interstitial N in the Ti(0001) subsurface, 1.9 N/nm², most stable site at a depth of 2.15–4.3 Å / rev-vdW-DF2 (remark: magnetic, but relaxed without spin) / largest displacement of a host atom: 0.10 Å / strain energy of the host lattice: 0.07 eV
N-terminated ε-TaN(10-11) with subsurface interstitial F, 1.2 F/nm², most stable site at a depth of 2.15–4.3 Å / rev-vdW-DF2 / largest displacement of a host atom: 0.16 Å / strain energy of the host lattice: 0.83 eV
the transition state for diffusion of Cl into the Cu(100) surface, 1.7 Cl atoms/nm², between its most stable site on the surface and that 2.15 to 4.3 Å deep / rev-vdW-DF2 (remark: the saddle leads to a state with a displaced host atom) / largest displacement of a host atom: 0.65 Å / strain energy of the host lattice: 2.80 eV
subsurface interstitial F under the Al-terminated Al3Ti(110) surface, the most weakly bound atom of an adsorbed layer of 5.7 F atoms/nm² (4 per cell), with the others left on the surface, most stable site 2.15 to 5 Å deep / rev-vdW-DF2 / largest displacement of a host atom (in the cell, from all its F atoms together): 1.35 Å / strain energy of the host lattice (in the cell, from all its F atoms together): 2.05 eV
Si-terminated hexagonal MoSi2(10-11) with subsurface interstitial O, 1.4 O/nm², most stable site at a depth of 2.15–4.3 Å / rev-vdW-DF2 / largest displacement of a host atom: 0.45 Å / strain energy of the host lattice: 1.44 eV
saddle point for Cl migration into the Co/Si-terminated (100) surface of CoSi, Cl at 1.3 atoms/nm², between the most stable on-surface site and the most stable site in the 2.15–4.3 Å subsurface region / rev-vdW-DF2 (remark: the saddle leads to a state with a displaced host atom) / largest displacement of a host atom: 0.74 Å / strain energy of the host lattice: 4.80 eV
atomic oxygen occupying a subsurface interstice of the stepped Ru(10-15) facet, O coverage 14.8 atoms/nm² (15 per cell), most weakly bound atom at its most stable subsurface site within 2.15 Å of the surface, the rest staying adsorbed / rev-vdW-DF2 / largest displacement of a host atom (in the cell, from all its O atoms together): 1.14 Å / strain energy of the host lattice (in the cell, from all its O atoms together): 4.27 eV
interstitial N in the subsurface region of the Si-terminated C49 TiSi2(021) surface, axes a < c < b, 1.2 N atoms/nm², most stable site up to 2.37 Å deep / rev-vdW-DF2 (remark: the real surface would probably be partly covered by its own adatoms) / largest displacement of a host atom: 0.35 Å / strain energy of the host lattice: 0.68 eV